Calculated properties

We ran DFT-PBE on Y₂Ni₈GaAl [Cmmm] (remark: doubtful: it includes the strain energy of another functional's geometry) and found that its E_f is -0.50 eV per atom.